Computed values

NaInSe2 (R-3m), at 2 GPa by DFT-PBEsol => bulk modulus 51 GPa
cuprite (copper(I) oxide), at p = 16 GPa by hybrid DFT (HSE06) => calculated minimum direct band gap 1.324 eV [experiment: Cu2O (cuprite, Pn-3m) at ambient pressure: band gap 2.1 eV]
YSi2 (R-3m) by DFT-PBEsol => density ρ 3.937 g/cm^3, mean nearest-neighbour (NN) spacing 2.577 Å, a-axis lattice constant 3.746 Å, cell parameter along the c axis 15.11 Å, avg. NN distance at the Y site (8 neighbors) 2.970 Å [experiment: YSi2 (phase not stated): density 4.39 g/cm³]
α-titanium (P6₃/mmc) by DFT (r2SCAN) => ρ_0λ within the basal plane 12.97 10⁻¹⁶ Ω m², out-of-plane (c-axis) ρλ product 10.49 10⁻¹⁶ Ω m²
PtZn (P6̄m2), in the unit cell of LiPt by DFT-PBEsol => mean nearest-neighbour (NN) spacing 2.621 Å, avg. NN distance at the Zn site (12 neighbors) 2.672 Å
NbTaC2 (P4/nmm) by PET-OMAD-S (machine-learned potential) => arithmetic mean of the Voigt and Reuss shear moduli 147.4 GPa, Young's modulus (Voigt–Reuss–Hill average) 378.2 GPa, single-crystal elastic constant C11 476.8 GPa, single-crystal elastic constant C12 262.9 GPa, single-crystal elastic constant C13 132.2 GPa, single-crystal elastic constant C33 603.7 GPa
BeS₂Zn (P3m1), -2% [0001] uniaxial strain by DFT-PBEsol => volume 16.5 Å^3/atom
zinc-blende InP (F-43m) by DFT-PBEsol => a-axis lattice constant 5.879 Å, density ρ 4.766 g/cm^3, mean nearest-neighbour (NN) spacing 2.546 Å, shortest bond length from P to its first coordination sphere 2.546 Å, distance from phosphorus to the furthest atom in its first coordination sphere 2.546 Å [experiment: a = 5.87 Å (300 K), density 4810 kg/m³ (zincblende, 298 K)]